Computed values

crystal  space group  case  functional  remark  result
Pb<sub>2</sub>OF<sub>2</sub>  P4<sub>2</sub>/nmc, #137  (100) surface, 16.3 Å thick  HSE06  -  VBM depth below vacuum 7.05 eV
Mg<sub>2</sub>PbF<sub>6</sub>  P-31m, #162  neutral fluorine vacancy (V<sub>F</sub>), 27-atom simulation cell, with respect to the elemental phases  HSE06  doubtful: it includes the strain energy of another functional's geometry  E<sub>f</sub> 6.05 eV
LaNb<sub>2</sub>Al<sub>4</sub>  I4/mmm, #139  (100) surface, 7.0 Å thick  r²SCAN+SOC  -  work function 4.31 eV
Ni<sub>2</sub>Au<sub>3</sub>CuSn<sub>6</sub>  P-3m1, #164  neutral gold antisite on the tin site (Au<sub>Sn</sub>) (site 3 of 3), 36-atom simulation cell, with respect to the elemental phases  PET-OMat-S (machine-learned potential)  -  E<sub>f</sub> 0.60 eV